Calculated properties

Within GGA-PBEsol, PbMg<sub>4</sub>Se<sub>5</sub> [Imm2] is found to have a mean electronic relative permittivity of 5.607 and a long-wavelength refractive index (mean over directions) of 2.368. Within GGA-PBEsol, ordered HfSn<sub>0.5</sub>Si<sub>0.5</sub>O<sub>4</sub> [Imm2] is found to have a mean electronic relative permittivity of 4.519 and a long-wavelength refractive index (mean over directions) of 2.126. Ga<sub>2</sub>Si<sub>2</sub>O<sub>7</sub> [C2/m] was studied in GGA-PBEsol, where its mean electronic relative permittivity equals 3.463 and its long-wavelength refractive index (mean over directions) equals 1.861. Within r²SCAN, Li<sub>9</sub>SbAs<sub>2</sub> [Immm] is found to have a mean electronic relative permittivity of 7.928 and a long-wavelength refractive index (mean over directions) of 2.816. Ra2LuSbO6 [Fm-3m] was studied in SOGGA, where its mean electronic relative permittivity equals 4.488, its long-wavelength refractive index (mean over directions) equals 2.119 and its birefringence (extraordinary less ordinary index) equals 0.000. Within GGA-PBEsol, TiGe2O6 [C222] is found to have a mean electronic relative permittivity of 2.958 and a long-wavelength refractive index (mean over directions) of 1.720. Within GGA-PBEsol, BaAl4O7 [P63/m] is found to have a mean electronic relative permittivity of 3.256, a long-wavelength refractive index (mean over directions) of 1.805 and a birefringence (extraordinary less ordinary index) of 0.043. Within LDA, In<sub>2</sub>CaAs<sub>2</sub>O<sub>7</sub> [R32] is found to have a mean electronic relative permittivity of 3.608 and a long-wavelength refractive index (mean over directions) of 1.899. CuGeNO [Pmc21] was studied in SOGGA, where its mean electronic relative permittivity equals 5.457 and its long-wavelength refractive index (mean over directions) equals 2.336. Within GGA-PBEsol, GeSiO4 [I41md] is found to have a mean electronic relative permittivity of 3.873, a long-wavelength refractive index (mean over directions) of 1.968 and a birefringence (extraordinary less ordinary index) of 0.069. Within GAM, ordered Sb<sub>2</sub>SSe<sub>0.5</sub>Te<sub>1.5</sub> [Cm] (remark: doubtful) is found to have a mean electronic relative permittivity of 23.76 and a long-wavelength refractive index (mean over directions) of 4.875. NaH<sub>2</sub>I [P2<sub>1</sub>/m] was studied in N12, where its mean electronic relative permittivity equals 2.628 and its long-wavelength refractive index (mean over directions) equals 1.621. SnYCsCl<sub>6</sub> [P312] was studied in LDA, where its mean electronic relative permittivity equals 2.979, its long-wavelength refractive index (mean over directions) equals 1.726 and its birefringence (extraordinary less ordinary index) equals -0.175. Within GGA-PBEsol, Zn<sub>2</sub>Cd<sub>2</sub>Mg<sub>2</sub>Se<sub>5</sub>S [C2] (remark: doubtful) is found to have a mean electronic relative permittivity of 6.323 and a long-wavelength refractive index (mean over directions) of 2.514. Within HLE16, ordered InP<sub>0.8</sub>As<sub>0.2</sub> [I-4] (remark: doubtful) is found to have a mean electronic relative permittivity of 9.146 and a long-wavelength refractive index (mean over directions) of 3.024. GaSiGe<sub>2</sub>C<sub>3</sub>N [Pm] was studied in GGA-PBEsol, where its mean electronic relative permittivity equals 7.292 and its long-wavelength refractive index (mean over directions) equals 2.700. Zn12Si5GeO24 [P1] was studied in GGA-PBEsol, where its mean electronic relative permittivity equals 3.275 and its long-wavelength refractive index (mean over directions) equals 1.810. Within r²SCAN+D4, ZnAuCsSe<sub>2</sub> [Cmme] is found to have a mean electronic relative permittivity of 5.424 and a long-wavelength refractive index (mean over directions) of 2.329. K4ZnAsP [R3m] was studied in GGA-PBEsol (remark: doubtful), where its mean electronic relative permittivity equals 4.922 and its long-wavelength refractive index (mean over directions) equals 2.219. BaSe2 [C2/c] was studied in GGA-PBEsol (remark: doubtful), where its mean electronic relative permittivity equals 10.54 and its long-wavelength refractive index (mean over directions) equals 3.247. Within EV93, TiC2O6 [P21/c] is found to have a mean electronic relative permittivity of 4.045 and a long-wavelength refractive index (mean over directions) of 2.011. TiSiO4 [P63mc] was studied in GGA-PBEsol, where its mean electronic relative permittivity equals 2.595, its long-wavelength refractive index (mean over directions) equals 1.611 and its birefringence (extraordinary less ordinary index) equals 0.004. MgCs<sub>2</sub>Br<sub>4</sub> [I4/mmm] was studied in GGA-PBEsol, where its mean electronic relative permittivity equals 3.082, its long-wavelength refractive index (mean over directions) equals 1.755 and its birefringence (extraordinary less ordinary index) equals -0.024. ordered CdSe<sub>0.8</sub>Te<sub>0.2</sub> [I-4] was studied in GAM (remark: doubtful), where its mean electronic relative permittivity equals 7.770 and its long-wavelength refractive index (mean over directions) equals 2.788. Within GGA-PBEsol, NaAlSe2 [I-42d] is found to have a mean electronic relative permittivity of 4.869, a long-wavelength refractive index (mean over directions) of 2.207 and a birefringence (extraordinary less ordinary index) of -0.005. K2Cd2STeSe [Cm] was studied in GGA-PBEsol (remark: doubtful), where its mean electronic relative permittivity equals 5.723 and its long-wavelength refractive index (mean over directions) equals 2.392. Within GGA-PBEsol, Au2AsPO8 [C2] is found to have a mean electronic relative permittivity of 4.224 and a long-wavelength refractive index (mean over directions) of 2.055. Within GGA-PBEsol, RhIn<sub>3</sub>Na<sub>4</sub>Se<sub>8</sub> [R-3m] (remark: doubtful) is found to have a mean electronic relative permittivity of 8.636 and a long-wavelength refractive index (mean over directions) of 2.939. ordered SrTe<sub>0.25</sub>S<sub>0.75</sub> [Pm-3m] was studied in GGA-PBEsol, where its mean electronic relative permittivity equals 5.253, its long-wavelength refractive index (mean over directions) equals 2.292 and its birefringence (extraordinary less ordinary index) equals 0.000. Within GGA-PBEsol, K<sub>2</sub>NH<sub>5</sub> [Cm] is found to have a mean electronic relative permittivity of 2.665 and a long-wavelength refractive index (mean over directions) of 1.633. Within GGA-PBEsol, TaCsAs<sub>2</sub>O<sub>8</sub> [C2/m] is found to have a mean electronic relative permittivity of 3.210 and a long-wavelength refractive index (mean over directions) of 1.792. MgCuP [F-43m] was studied in LDA (remark: doubtful), where its mean electronic relative permittivity equals 13.30 and its long-wavelength refractive index (mean over directions) equals 3.647.